Relaxed structures from a DFT study of an extra B atom in amorphous Ti35Si22N43

They can include metastable forms, forms that only their symmetry keeps from distorting, and reference structures, such as a clean host or a free molecule. Many lattices were held, and may come from another functional. Learned potentials proposed many of the starting structures, and made any amorphous part.

A cell of the glass with one added B atom (1 B, 50 N, 26 Si and 40 Ti atoms), relaxed in r2SCAN:
117
Lattice="10.9218 0.0246 -0.2011 0.0218 11.1882 -0.069 -0.2009 -0.0712 10.9122" pbc="T T T"
Ti 9.278 5.065 -0.064
Ti 9.872 9.064 -0.123
N 9.416 7.188 -0.008
Si 8.109 0.56 0.098
Ti 10.299 2.101 0.239
Ti 6.783 9.541 0.263
N 4.646 1.085 0.428
N 0.961 9.59 0.368
N 6.508 7.543 0.495
Ti 4.105 10.028 0.838
Ti 6.071 5.56 0.885
Ti 3.162 6.106 0.862
N 3.409 8.195 0.982
Si 1.12 11.18 1.04
N 9.057 3.375 1.082
N 1.198 6.816 1.174
N 6.128 3.386 1.265
Si 1.723 8.421 1.4
N 3.118 3.055 1.539
Ti 6.274 1.114 1.662
Ti 8.22 7.426 1.656
Si 3.641 1.43 1.793
N 10.764 0.618 1.92
Si 1.421 3.178 1.925
N 9.297 9.264 1.863
N 5.854 10.259 1.908
N 2.62 0.038 2.025
Si -0.006 5.827 2.003
Ti 8.997 0.007 2.215
N 4.415 5.726 2.304
Ti 7.75 3.682 2.483
N 7.492 5.649 2.451
Ti 4.783 3.767 2.818
N 0.859 4.587 2.824
N 10.172 6.91 3.01
Si 10.443 8.655 3.033
N 1.201 8.987 2.968
N 7.807 1.443 3.142
N 4.683 1.638 3.164
N 7.037 8.067 3.428
Si 5.981 9.447 3.401
N 1.339 2.234 3.538
Ti 4.249 6.892 3.931
N 4.395 8.89 3.907
Ti 2.776 10.103 3.9
Ti 0.626 0.404 4.031
Si 7.098 6.404 3.958
N 6.42 3.546 4.121
N 9.606 3.436 4.207
Si 0.406 3.601 4.166
Si 8.886 1.876 4.43
Ti 6.186 1.575 4.494
N 3.722 4.002 4.518
N 9.729 8.765 4.638
Ti 3.062 2.042 4.682
N 6.614 10.472 4.736
Si 9.878 6.986 4.761
N 9.992 0.631 4.885
N 5.7 6.068 4.922
N 8.365 6.26 5.147
N 3.753 0.221 5.314
N 2.887 6.623 5.254
Ti 7.704 8.817 5.3
N 1.283 10.036 5.299
N 1.34 3.956 5.586
Ti 5.393 4.183 5.618
Si 2.781 4.91 5.631
Ti 4.855 9.714 5.841
N 8.021 1.962 5.941
N 0.232 6.681 6.015
Ti 8.648 4.136 6.143
Ti 1.685 8.116 6.06
Ti 10.46 10.101 6.117
N 5.259 2.245 6.222
N 5.937 8.176 6.315
Ti 2.057 0.137 6.654
Ti 7.57 11.145 6.721
Si 4.475 0.884 6.849
Ti 9.965 1.579 6.842
Ti 7.012 6.525 6.875
Ti 4.233 6.957 7.031
Si 0.461 3.64 7.091
N 6.807 4.506 7.108
N 3.714 4.905 7.14
N 5.731 10.98 7.42
Ti 6.82 2.595 7.579
Si 0.332 5.931 7.564
Si 8.614 8.544 7.569
N 0.358 0.287 7.751
Si 3.214 9.308 7.76
Ti 5.946 9.036 8.227
Si 9.149 5.663 8.252
Si -0.056 8.486 8.441
N 5.707 6.927 8.56
Si 2.147 7.341 8.654
Si 3.295 1.027 8.821
Si 9.398 3.321 8.757
Ti 5.635 4.862 8.844
Si 8.488 1.17 8.911
Ti 2.554 4.633 8.88
Ti 1.019 1.977 8.983
N 5.665 2.753 9.225
Si 8.069 10.028 9.213
N 2.852 2.662 9.336
Ti 1.355 10.406 9.318
B 3.675 10.253 9.521
Ti 5.682 0.554 9.61
Ti 7.476 7.015 9.698
N 4.948 9.687 10.033
N 7.102 5.039 10.203
Ti 0.185 6.54 10.171
Ti 4.596 7.467 10.258
Si 0.477 4.082 10.428
N 4.159 5.172 10.354
N 0.754 0.798 10.562
Ti 7.233 3.014 10.579
Ti 4.361 3.069 10.704

A cell of the glass with one added B atom (1 B, 50 N, 26 Si and 40 Ti atoms), relaxed in r2SCAN:
117
Lattice="10.9218 0.0246 -0.2011 0.0218 11.1882 -0.069 -0.2009 -0.0712 10.9122" pbc="T T T"
Ti 9.29 5.063 -0.085
Ti 9.88 9.047 -0.146
Si 8.096 0.642 0.046
N 9.435 7.172 -0.016
Ti 10.283 2.108 0.253
N 0.928 9.606 0.338
Ti 6.938 9.559 0.285
N 4.652 1.091 0.407
N 6.557 7.571 0.47
Ti 4.226 10.15 0.583
Ti 6.073 5.593 0.836
Ti 3.198 6.239 0.853
N 3.423 8.308 0.864
N 8.981 3.387 0.987
Si 1.072 0.006 1.076
N 6.082 3.401 1.176
N 1.238 6.844 1.192
Si 1.746 8.473 1.353
N 3.102 3.048 1.511
Ti 8.249 7.436 1.619
Ti 6.256 1.086 1.668
Si 3.625 1.414 1.792
N 9.256 9.297 1.839
N 2.608 0.036 1.947
N 10.771 0.665 1.927
Si 1.405 3.149 1.947
N 5.852 10.255 1.856
Si 0.041 5.826 2.004
Ti 8.998 0.055 2.204
N 4.417 5.791 2.306
Ti 7.644 3.659 2.365
N 7.552 5.638 2.368
Ti 4.725 3.77 2.627
N 0.85 4.561 2.864
N 1.194 9.028 2.928
N 10.198 6.932 2.974
Si 10.428 8.685 3.002
N 4.675 1.648 3.147
N 7.804 1.557 3.09
N 6.973 8.025 3.408
Si 5.96 9.455 3.361
N 1.457 2.227 3.562
Ti 2.752 10.085 3.832
Si 7.201 6.367 3.892
N 4.372 8.906 3.868
N 6.397 3.618 4.036
Ti 4.361 6.929 3.956
Ti 0.618 0.44 4.056
Si 0.595 3.58 4.271
Si 8.864 1.869 4.415
Ti 6.156 1.668 4.543
N 9.88 3.273 4.587
N 4.082 4.11 4.646
N 9.723 8.751 4.616
B 5.484 4.503 4.689
Si 9.938 6.992 4.734
N 6.584 10.454 4.696
N 9.85 0.506 4.803
Ti 3.224 2.104 4.783
N 5.83 5.908 4.828
N 8.441 6.22 5.105
Ti 7.677 8.799 5.249
N 3.675 0.179 5.269
N 3.049 6.662 5.345
N 1.244 10.054 5.273
N 1.651 3.968 5.594
Si 3.058 4.965 5.706
Ti 4.794 9.62 5.819
N 7.923 2 5.866
N 0.308 6.668 5.962
Ti 1.716 8.171 6.058
Ti 10.419 10.156 6.065
N 5.08 2.164 6.242
Ti 8.628 4.234 6.158
N 5.872 8.097 6.251
Ti 2.043 0.105 6.68
Ti 10.063 1.762 6.652
Ti 7.6 11.139 6.656
Si 4.434 0.675 6.849
Ti 7.02 6.511 6.819
N 6.884 4.541 7.131
Si 0.879 3.647 7.16
Ti 4.203 7.016 7.182
N 3.786 4.909 7.334
Ti 6.71 2.666 7.405
N 5.768 10.911 7.372
Si 0.378 5.924 7.522
Si 8.549 8.559 7.502
N 0.288 0.335 7.719
Ti 3.84 2.891 7.794
Si 3.205 9.369 7.86
Si 9.18 5.705 8.216
Si 10.747 8.461 8.202
Ti 6.034 9.04 8.213
N 5.746 6.984 8.554
Si 9.471 3.356 8.669
Ti 5.604 4.939 8.726
Si 2.109 7.48 8.696
Si 8.444 1.271 8.796
Si 3.199 0.642 9.049
Ti 1.015 1.947 8.973
N 5.532 2.791 9.078
Ti 2.463 4.863 9.052
Si 8.194 10.12 9.158
Ti 1.132 10.389 9.205
Ti 5.682 0.513 9.539
N 2.845 2.488 9.465
Ti 7.483 6.985 9.683
N 5.125 9.671 9.966
N 7.11 5.06 10.149
Ti 0.21 6.538 10.168
Ti 4.675 7.64 10.239
Ti 7.138 3.066 10.449
Si 0.484 4.069 10.445
N 4.139 5.253 10.386
N 0.596 0.782 10.521
Ti 4.309 3.107 10.691

A cell of the glass with one added B atom (1 B, 50 N, 26 Si and 40 Ti atoms), relaxed in r2SCAN:
117
Lattice="11.4651 0.0231 -0.1139 0.0274 11.0748 -0.0716 -0.1102 -0.068 10.8842" pbc="T T T"
N 7.29 4.947 0.102
Ti 10.735 8.217 0.104
N 1.658 0.465 0.17
Si 7.464 2.056 0.221
N 4.007 3.193 0.181
Si 6.68 6.625 0.216
N 7.058 9.802 0.188
N 4.702 0.247 0.744
Ti 5.581 4.255 0.93
Ti 2.645 4.457 0.874
Ti 2.95 1.615 1.012
Ti 0.333 10.469 1.027
Si 6.431 0.126 1.089
N 3.962 8.483 1.115
Si 9.569 2.104 1.205
Ti 8.803 5.244 1.342
Ti 8.133 8.401 1.282
N 9.726 9.947 1.38
N 9.647 7.05 1.475
N 1.494 2.884 1.62
N 4.043 5.73 1.778
N 0.693 8.565 1.766
Ti 2.372 7.527 1.985
Ti 0.031 4.122 2.094
Ti 3.868 10.154 2.234
Ti 5.404 7.405 2.265
N 0.946 5.847 2.688
N 6.468 0.097 2.847
N 9.148 1.312 2.828
Ti 11.079 7.344 2.775
N 3.118 0.996 2.872
N 5.372 3.491 2.907
Si 10.005 10.88 2.855
N 0.25 0.086 3.073
N 8.174 4.651 3.103
N 7.439 8.345 3.118
Ti 1.29 1.792 3.335
Si 4.448 4.923 3.275
Ti 4.932 1.573 3.49
Ti 9.325 3.123 3.588
N 4.873 9.049 3.569
Ti 1.376 9.526 3.597
Si 6.464 9.639 3.593
N 11.255 3.366 3.767
Ti 7.675 6.406 3.805
N 5.599 6.053 3.971
N 2.648 7.292 4.002
N 3.051 4.499 4.12
Si 1.893 5.75 4.152
Ti 6.72 3.879 4.419
N 9.514 10.309 4.428
Ti 7.802 0.714 4.51
N 0.044 8.436 4.555
Si 3.636 8.447 4.689
N 2.856 9.962 4.924
N 8.048 2.566 5.026
N 9.177 6.766 4.996
N 6.836 10.055 5.228
N 4.164 1.393 5.346
Ti 8.36 8.72 5.366
Si 10.852 9.778 5.42
Ti 4.835 10.57 5.419
Si 0.34 3.611 5.473
N 1.515 2.315 5.558
N 0.931 5.358 5.606
Si 5.803 6.788 5.579
Ti 3.352 3.157 5.672
N 5.405 3.669 5.869
Ti 10.803 7.047 5.867
N 4.687 8.074 5.965
Ti 2.418 0.49 6.254
N 0.474 10.822 6.316
N 10.614 3.326 6.536
Ti 8.116 6.207 6.721
N 10.233 8.835 6.679
Ti 5.537 1.883 6.803
Si 5.037 5.015 6.821
Ti 8.687 2.674 6.862
N 3.341 4.847 7.08
Si 1.89 5.733 7.107
Ti 6.991 10.283 7.216
N 2.053 7.405 7.328
Ti -0.021 1.599 7.448
N 7.812 8.29 7.364
N 8.189 4.453 7.5
N 9.928 6.531 7.64
B 0.964 10.412 7.628
Si 9.226 0.28 7.781
Ti 4.131 8.215 7.864
Si 4.585 10.981 8.002
Ti 10.16 4.591 8.108
Si 9.425 8.161 8.051
Si 3.202 2.005 8.245
N 0.869 4.977 8.311
N 5.664 4.806 8.403
Si 1.496 8.413 8.592
N 5.583 9.568 8.557
Si 7.243 1.347 8.727
Si 1.321 3.317 8.945
Si 5.559 6.474 8.947
Ti 2.28 10.846 9.182
Si 11.031 0.007 9.258
Ti 7.265 3.89 9.253
Ti 3.902 4.281 9.311
Ti 7.006 8.43 9.349
Si 9.515 2.229 9.364
N 2.972 8.842 9.441
N 0.421 7.588 9.657
N 9.115 8.606 9.709
Si 0.786 5.908 9.822
Ti 4.943 1.69 10.111
N 2.436 5.707 10.32
Ti 4.599 9.586 10.373
Ti 8.899 10.64 10.407
Si 10.587 4.523 10.575
Ti 0.199 2.081 10.82
Ti 3.966 6.846 10.763

A cell of the glass after its guest was taken out (50 N, 26 Si and 40 Ti atoms), relaxed in r2SCAN:
116
Lattice="11.4651 0.0231 -0.1139 0.0274 11.0748 -0.0716 -0.1102 -0.068 10.8842" pbc="T T T"
N 7.267 4.959 0.103
N 1.717 0.357 0.178
Si 7.449 2.06 0.208
N 4.031 3.142 0.164
Si 6.655 6.638 0.232
Ti 10.707 8.174 0.195
N 7.043 9.788 0.178
N 4.697 0.233 0.744
Ti 5.599 4.218 0.923
Ti 2.692 4.423 0.856
Ti 2.949 1.605 1.006
Ti 0.267 10.477 1.018
Si 6.432 0.121 1.078
Si 9.558 2.106 1.196
N 3.926 8.467 1.16
Ti 8.799 5.252 1.325
Ti 8.116 8.432 1.292
N 9.681 9.954 1.381
N 9.626 7.041 1.526
N 1.474 2.884 1.574
N 4.066 5.699 1.753
N 0.622 8.623 1.853
Ti 0.036 4.182 2.026
Ti 2.295 7.603 2.019
Ti 3.85 10.161 2.229
Ti 5.373 7.405 2.273
N 6.482 0.109 2.837
N 9.117 1.323 2.818
N 0.874 5.918 2.757
Si 9.982 10.896 2.846
N 3.101 1 2.869
N 5.391 3.493 2.924
Ti 11.02 7.394 2.912
N 0.214 0.149 3.004
N 8.181 4.671 3.095
N 7.44 8.37 3.123
Ti 1.264 1.843 3.314
Si 4.466 4.936 3.264
Ti 4.932 1.575 3.469
Ti 9.336 3.15 3.557
N 4.874 9.076 3.57
Ti 1.35 9.652 3.611
Si 6.463 9.66 3.595
N 11.256 3.436 3.726
Ti 7.729 6.439 3.801
N 5.624 6.055 3.971
N 2.684 7.287 3.998
N 3.059 4.528 4.101
Si 1.893 5.776 4.166
Ti 6.736 3.921 4.434
N 9.519 10.322 4.424
Ti 7.835 0.729 4.487
N 0.107 8.553 4.628
Si 3.639 8.463 4.684
N 9.292 6.86 4.928
N 2.872 9.979 4.929
N 8.05 2.58 4.986
N 6.837 10.078 5.231
N 4.17 1.421 5.308
Si 0.341 3.654 5.443
Ti 8.404 8.789 5.357
Ti 4.848 10.59 5.429
N 1.58 2.437 5.465
Si 10.91 9.928 5.475
Ti 3.384 3.213 5.643
N 0.942 5.388 5.631
Si 5.817 6.796 5.58
N 5.445 3.666 5.903
Ti 10.902 7.167 5.887
N 4.669 8.059 5.971
N 0.459 0.069 6.096
Ti 2.37 0.549 6.093
N 10.618 3.306 6.502
Ti 8.185 6.248 6.659
N 10.293 8.946 6.724
Ti 8.674 2.692 6.84
Si 5.064 5.019 6.842
Ti 5.424 1.876 6.912
N 3.353 4.85 7.093
Si 1.875 5.708 7.161
Ti 6.968 10.286 7.23
Ti -0.047 1.536 7.388
N 1.952 7.382 7.443
N 7.842 8.298 7.352
N 8.202 4.495 7.468
N 9.985 6.582 7.621
Si 9.234 0.238 7.737
Ti 4.058 8.196 7.875
Si 9.45 8.2 8.047
Si 4.519 10.902 7.999
Ti 10.18 4.619 8.052
Si 3.1 1.899 8.234
N 0.854 4.893 8.332
N 5.67 4.803 8.435
N 5.566 9.522 8.565
Si 7.257 1.364 8.721
Si 1.452 8.284 8.841
Si 1.278 3.213 8.915
Si 5.55 6.472 8.966
Si 11.095 10.915 9.094
Ti 7.32 3.915 9.237
Si 9.564 2.172 9.3
Ti 3.909 4.19 9.279
Ti 7.022 8.423 9.345
Ti 2.192 10.725 9.266
N 3.006 8.685 9.549
N 9.143 8.591 9.719
Si 0.818 5.686 9.935
N 0.463 7.372 9.925
Ti 4.939 1.621 10.073
N 2.537 5.552 10.216
Ti 4.605 9.548 10.38
Ti 8.921 10.641 10.351
Si 10.459 4.34 10.513
Ti 0.205 1.976 10.829
Ti 3.928 6.844 10.766

A cell of the glass with one added B atom (1 B, 50 N, 26 Si and 40 Ti atoms), relaxed in r2SCAN:
117
Lattice="11.4651 0.0231 -0.1139 0.0274 11.0748 -0.0716 -0.1102 -0.068 10.8842" pbc="T T T"
Ti 8.948 0.137 -0.066
Ti 3.969 6.81 -0.051
Ti 0.298 2.044 -0.008
N 7.228 5.213 0.019
N 1.718 0.417 0.064
N 4.136 3.122 0.108
Si 6.534 6.831 0.083
Si 7.372 2.285 0.235
N 7.272 10.056 0.279
Ti 10.751 7.972 0.435
N 4.674 0.167 0.608
Ti 2.714 4.346 0.744
Ti 3.005 1.579 0.877
Ti 5.65 4.293 0.891
Ti 0.41 10.375 0.941
N 3.646 8.479 1.013
Si 6.355 0.223 1.093
Si 9.553 2.396 1.15
Ti 8.235 8.558 1.169
N 9.86 10.009 1.229
Ti 8.749 5.203 1.317
N 1.497 2.889 1.516
N 4.025 5.705 1.733
Ti 0.061 4.251 1.916
N 9.466 6.989 1.907
Ti 2.112 7.541 2.063
Ti 5.278 7.458 2.209
N 0.464 8.573 2.158
Ti 3.691 10.16 2.155
N 9.162 1.433 2.72
Si 10.042 11.007 2.671
N 3.192 1.098 2.784
N 7.156 8.348 2.765
N 6.382 0.185 2.853
N 0.775 5.93 2.894
N 0.266 0.18 3.044
N 5.432 3.575 2.998
N 8.139 4.733 3.099
Ti 1.302 1.873 3.235
Si 4.476 5.004 3.259
Ti 10.839 7.335 3.281
Ti 4.918 1.67 3.439
Ti 9.325 3.197 3.534
N 4.783 9.142 3.476
Si 6.431 9.656 3.519
N 11.281 3.435 3.649
Ti 7.951 6.634 3.634
Ti 1.169 9.623 3.76
N 5.623 6.199 3.885
N 9.223 10.246 3.908
N 2.517 7.371 4.085
N 3.115 4.612 4.165
Si 1.871 5.772 4.232
Ti 7.94 0.682 4.398
Ti 6.777 4.109 4.503
Si 3.576 8.55 4.607
N 7.967 2.633 4.88
N 9.468 6.955 4.888
N 2.825 10.083 4.874
N 11.429 8.851 5.084
N 6.879 9.967 5.156
N 4.375 1.446 5.295
Ti 8.785 9.085 5.324
N 1.623 2.354 5.358
Si 0.363 3.563 5.373
Ti 4.871 10.561 5.424
Si 5.785 6.794 5.549
Ti 3.529 3.195 5.649
N 0.965 5.265 5.689
N 4.605 8.158 5.92
N 5.538 3.654 6.041
Ti 2.536 0.674 6.094
Ti 11.189 7.121 6.101
N 10.622 3.244 6.423
Ti 8.328 6.398 6.511
Si 11.241 9.891 6.499
Si 9.28 0.181 6.682
Ti 8.586 2.65 6.762
Si 5.078 5.079 6.844
Ti 5.657 1.818 6.982
Ti 6.35 8.914 7.016
N 1.044 10.964 6.967
N 3.396 4.769 7.154
Si 1.872 5.487 7.234
N 8.216 4.54 7.316
Ti 11.304 1.558 7.356
N 1.786 7.168 7.447
N 8.266 8.31 7.402
N 10.087 6.438 7.637
Ti 3.661 8.312 7.754
N 11.122 8.737 7.824
Ti 10.196 4.527 7.942
Si 4.555 10.887 7.966
Si 7.544 0.1 8.213
Si 3.316 1.995 8.16
N 0.851 4.686 8.412
N 5.711 5.154 8.445
Si 9.638 7.943 8.385
N 5.299 9.246 8.743
Si 5.513 6.908 8.778
Si 1.075 8.04 8.769
Ti 1.912 -0.045 8.962
B 7.393 1.92 9.013
Si 1.412 3.057 8.998
Si 9.499 2.151 9.194
Ti 7.357 4.142 9.15
N 2.344 9.101 9.166
Si 10.659 -0.001 9.256
Ti 4.07 4.21 9.256
Ti 7.285 8.854 9.463
Ti 5.057 1.619 10.009
N 2.678 5.454 10.024
N 9.139 8.152 10.018
Si 0.896 5.448 10.078
N 0.488 7.141 10.112
Ti 4.056 9.59 10.211
Si 10.175 4.219 10.422

A cell of the glass with one added B atom (1 B, 50 N, 26 Si and 40 Ti atoms), relaxed in r2SCAN:
117
Lattice="11.0478 -0.1079 -0.0498 -0.1122 11.6351 0.0535 -0.0484 0.055 11.3222" pbc="T T T"
Si 8.107 5.71 0.02
N 3.943 10.224 0.129
N 8.754 0.724 0.234
N 8.222 7.412 0.431
Ti 5.86 3.146 0.509
Si 6.732 8.396 0.487
Si 10.878 4.641 0.74
N 4.035 3.547 0.754
N 5.078 1.157 1.048
Ti 3.163 1.762 1.062
N 9.15 4.792 1.109
Si 0.382 6.963 1.335
Si 3.629 5.084 1.403
Ti 9.925 8.86 1.377
Ti 9.703 0.561 1.87
N 3.539 8.24 1.929
N 2.237 11.323 1.911
Si 1.355 3.414 2.028
N 6.304 8.385 2.115
Ti 3.928 10.309 2.153
N 4.969 5.812 2.253
N 10.663 10.478 2.329
N 6.606 3.31 2.364
Ti 9.151 6.496 2.42
N 2.412 4.745 2.638
Si 4.933 7.498 2.593
Ti 1.722 8.671 2.667
Ti 5.368 1.643 2.936
N 9.787 2.212 2.878
Ti 8.61 3.821 3.024
N 8.279 11.47 3.029
Si 6.183 4.867 3.065
Si 0.943 11.509 3.072
N 9.086 8.307 3.227
N 5.285 11.166 3.184
N 3.616 2.022 3.55
Ti 0.758 5.714 3.599
Si 0.398 2.085 3.732
Si 6.825 11.277 3.845
Ti 7.088 8.163 3.984
N 3.03 9.612 4.048
Ti 9.32 10.105 3.999
N 9.694 5.557 4.081
N 1.386 7.432 4.178
N 5.118 7.809 4.293
N 6.844 1.225 4.452
Ti 8.889 1.53 4.539
Ti 2.874 3.792 4.454
Ti 4.821 9.878 4.931
N 7.074 9.925 4.852
Si 1.73 10.443 5.027
N 8.471 3.387 5.087
Ti 7.744 5.292 5.068
Ti 9.568 7.496 5.103
Ti 3.226 7.737 5.064
Si 5.121 4.691 5.159
Ti 3.215 1.084 5.264
N 1.143 4.413 5.302
N 3.761 5.778 5.553
N 7.635 7.256 5.822
N 4.833 0.037 5.926
Si 5.939 1.4 5.89
Ti 10.445 4.888 5.918
N 9.627 9.498 5.924
Si 0.938 7.389 5.969
B 4.882 3.022 6.215
Ti 5.597 7.027 6.226
Ti 0.796 2.589 6.336
Si 9.666 11.339 6.384
N 4.165 8.887 6.489
Ti 7.772 9.091 6.694
Ti 2.301 5.403 6.865
Si 1.249 0.107 6.998
Ti 8.491 3.004 7.076
N 7.035 1.384 7.22
Si 3.158 2.926 7.235
Ti 0.106 9.343 7.185
N 10.437 3.378 7.25
Si 6.284 4.483 7.261
Ti 4.523 10.66 7.64
Ti 8.18 6.367 7.703
N 6.435 10.203 7.812
Si 7.588 11.511 7.768
Si 10.862 6.678 7.878
Ti 3.32 7.943 7.972
N 5.277 7.187 8.213
Ti 5.481 2.317 8.483
N 8.097 8.211 8.561
N 2.894 6.032 8.652
Si 2.143 10.177 8.676
N 5.37 4.377 8.791
Ti 2.795 1.024 8.923
Ti 10.198 4.379 8.99
N 4.682 0.475 9.054
Ti 6.2 8.617 9.089
N 8.256 0.148 9.27
N 8.899 2.951 9.311
Ti 7.297 4.166 9.521
N 8.711 5.703 9.706
Ti 4.718 5.976 9.739
Ti 9.45 7.768 9.879
Si -0.139 10.114 9.872
Si 8.201 1.642 10.121
N 6.567 2.259 10.233
Ti 1.687 6.034 10.166
N 0.385 4.584 10.5
N 2.371 1.175 10.771
N 5.47 7.751 10.772
N 9.447 9.71 10.848
Si 8.227 10.878 10.766
Si 1.09 8.44 10.913
Ti 5.171 11.567 10.908
N 6.736 10.071 11.059
N 6.552 4.962 11.2
N 3.256 6.118 11.33
Ti 3.595 8.264 11.264
Ti 1.971 10.939 11.26

A cell of the glass after its guest was taken out (50 N, 26 Si and 40 Ti atoms), relaxed in r2SCAN:
116
Lattice="11.0478 -0.1079 -0.0498 -0.1122 11.6351 0.0535 -0.0484 0.055 11.3222" pbc="T T T"
Si 8.099 5.757 0.012
N 3.342 6.104 0.013
N 8.772 0.723 0.232
N 3.96 10.222 0.162
N 8.22 7.448 0.438
Ti 5.906 3.218 0.534
Si 6.726 8.416 0.504
N 4.057 3.588 0.677
Si 10.835 4.686 0.758
N 5.123 1.2 1.035
Ti 3.23 1.843 1.02
N 9.104 4.81 1.108
Si 0.381 7.042 1.272
Si 3.632 5.096 1.385
Ti 9.879 8.885 1.399
Ti 9.619 0.615 1.915
Si 1.311 3.389 1.949
N 2.136 11.147 1.913
N 3.528 8.234 1.959
N 6.281 8.362 2.127
Ti 3.898 10.273 2.18
N 4.926 5.779 2.342
N 10.497 10.553 2.327
N 6.571 3.351 2.409
Ti 9.148 6.511 2.418
N 2.374 4.735 2.544
Si 4.913 7.48 2.627
Ti 1.718 8.644 2.707
Ti 5.358 1.651 2.919
N 9.806 2.252 2.939
N 8.29 -0.024 3.059
Ti 8.605 3.864 3.064
Si 0.861 11.446 3.061
Si 6.118 4.854 3.213
N 9.059 8.322 3.231
N 5.223 11.191 3.224
N 3.541 1.971 3.362
Ti 0.748 5.705 3.505
Si 0.414 2.06 3.741
Si 6.739 11.348 3.936
Ti 7.08 8.161 3.989
Ti 9.198 10.133 4.013
N 9.687 5.574 4.079
N 3.016 9.642 4.119
N 1.411 7.364 4.197
Ti 2.753 3.65 4.274
N 5.112 7.814 4.318
N 6.709 1.3 4.561
Ti 8.815 1.569 4.563
N 7.06 9.939 4.85
Ti 3.142 0.861 4.99
Ti 4.833 9.827 4.962
Si 1.572 10.297 5.019
N 8.493 3.414 5.099
Ti 7.713 5.281 5.112
Ti 9.579 7.51 5.087
Ti 3.212 7.738 5.105
N 1.157 4.407 5.279
Si 4.945 4.536 5.39
N 3.815 5.874 5.608
N 7.657 7.268 5.826
Ti 10.462 4.882 5.909
N 9.62 9.517 5.922
Si 5.732 1.378 5.981
Si 0.935 7.321 5.992
N 4.639 11.579 5.986
Ti 0.909 2.611 6.308
Ti 5.602 7.029 6.25
Si 9.643 11.357 6.38
N 4.174 8.839 6.536
Si 3.636 2.751 6.704
Ti 7.772 9.096 6.709
Si 1.298 0.106 6.925
Ti 2.388 5.335 6.87
Ti 8.482 3.015 7.099
N 6.954 1.399 7.226
N 10.488 3.351 7.214
Ti 0.099 9.331 7.18
Si 6.412 4.635 7.315
Ti 8.272 6.385 7.717
Ti 4.511 10.61 7.67
N 6.435 10.194 7.817
Si 7.556 11.526 7.765
Si -0.094 6.782 8.002
Ti 3.321 7.904 8.023
N 5.281 7.166 8.242
Ti 5.616 2.348 8.537
N 8.132 8.226 8.561
Si 2.136 10.215 8.645
N 5.396 4.321 8.743
N 2.946 5.929 8.653
Ti 2.879 1.071 8.849
Ti 10.252 4.363 8.983
N 4.736 0.479 9.053
Ti 6.222 8.601 9.094
N 8.229 0.166 9.271
N 8.958 2.942 9.312
Ti 7.375 4.183 9.528
N 8.77 5.723 9.723
Ti 4.784 5.958 9.78
Ti 9.489 7.795 9.888
Si -0.132 10.163 9.871
Si 8.236 1.653 10.133
Ti 1.724 6.009 10.144
N 6.63 2.314 10.293
N 0.39 4.606 10.537
N 2.484 1.168 10.721
Si 1.15 8.443 10.742
N 5.488 7.763 10.775
N 9.462 9.724 10.843
Si 8.23 10.884 10.764
Ti 5.163 11.574 10.917
N 6.743 10.087 11.085
N 6.523 5.042 11.15
Ti 2.017 10.95 11.238
Ti 3.612 8.247 11.26

A cell of the glass after its guest was taken out (50 N, 26 Si and 40 Ti atoms), relaxed in r2SCAN:
116
Lattice="11.0478 -0.1079 -0.0498 -0.1122 11.6351 0.0535 -0.0484 0.055 11.3222" pbc="T T T"
Si 8.099 5.778 0.008
N 3.324 6.127 0.031
N 8.764 0.742 0.211
N 3.963 10.216 0.212
Ti 5.95 3.253 0.507
N 8.194 7.46 0.47
Si 6.705 8.436 0.523
N 4.096 3.636 0.618
Si 10.826 4.697 0.735
N 5.194 1.229 1.01
Ti 3.292 1.924 1.005
N 9.098 4.821 1.101
Si 0.358 7.026 1.293
Si 3.632 5.11 1.389
Ti 9.845 8.871 1.379
Ti 9.58 0.621 1.903
Si 1.293 3.396 1.889
N 3.488 8.231 2.014
N 2.091 10.962 2.01
N 6.216 8.443 2.141
Ti 3.914 10.226 2.22
N 4.926 5.798 2.341
N 10.418 10.541 2.307
N 6.59 3.4 2.398
Ti 9.156 6.501 2.439
N 2.378 4.715 2.543
Ti 1.674 8.671 2.643
Si 4.893 7.49 2.65
Ti 5.411 1.7 2.883
N 9.801 2.276 2.9
N 8.219 0.007 3.018
N 3.541 1.941 3.147
Ti 8.589 3.865 3.053
Si 0.778 11.375 3.088
Si 6.092 4.868 3.239
N 9.032 8.318 3.229
N 5.104 11.293 3.369
Ti 0.8 5.715 3.556
Si 0.391 2.003 3.676
Ti 7.079 8.161 3.993
Ti 9.123 10.148 4.002
Si 6.706 11.397 3.966
N 9.723 5.593 4.093
Ti 2.662 3.439 4.179
N 1.438 7.422 4.186
N 5.1 7.811 4.339
N 3.047 9.843 4.281
Ti 3.418 0.451 4.533
N 6.733 1.342 4.589
Ti 8.842 1.575 4.561
N 7.075 9.963 4.826
N 8.523 3.427 5.091
Ti 7.732 5.278 5.117
Ti 9.59 7.535 5.088
Ti 3.225 7.784 5.146
Ti 4.939 9.781 5.077
Si 1.492 10.248 5.067
N 1.172 4.342 5.246
Si 4.857 4.534 5.383
N 3.854 5.946 5.709
N 7.679 7.275 5.825
Ti 10.486 4.912 5.92
N 9.643 9.546 5.9
Si 5.728 1.38 5.986
Si 0.94 7.323 5.987
N 4.691 11.547 6.049
Ti 0.839 2.568 6.237
Ti 5.615 7.066 6.291
Si 9.63 11.384 6.359
Si 3.673 2.625 6.528
N 4.194 8.821 6.602
Ti 7.777 9.107 6.718
Ti 2.38 5.353 6.833
Si 1.358 0.074 6.922
Ti 8.492 3.007 7.082
N 6.953 1.414 7.235
N 10.535 3.35 7.214
Ti 0.079 9.327 7.217
Si 6.41 4.646 7.284
Ti 8.297 6.399 7.704
Ti 4.521 10.611 7.728
N 6.435 10.194 7.836
Si 7.554 11.534 7.754
Si -0.084 6.803 8.016
Ti 3.319 7.873 8.066
N 5.276 7.157 8.281
Ti 5.611 2.365 8.522
N 2.922 5.886 8.65
N 8.144 8.235 8.56
N 5.388 4.327 8.707
Si 2.141 10.191 8.68
Ti 2.878 1.033 8.936
Ti 10.249 4.375 8.968
N 4.728 0.497 9.098
Ti 6.247 8.594 9.108
N 8.233 0.174 9.257
N 8.963 2.952 9.284
Ti 7.383 4.205 9.496
N 8.778 5.739 9.721
Ti 4.781 5.951 9.8
Ti 9.503 7.797 9.888
Si -0.127 10.158 9.891
Si 8.238 1.666 10.109
Ti 1.716 6.012 10.139
N 6.645 2.353 10.265
N 0.388 4.601 10.514
N 2.459 1.138 10.786
N 5.481 7.77 10.791
Si 1.13 8.441 10.806
N 9.451 9.729 10.836
Si 8.228 10.897 10.751
Ti 5.162 11.554 10.952
N 6.525 5.072 11.118
N 6.744 10.099 11.087
Ti 3.606 8.236 11.27
Ti 2.009 10.911 11.31
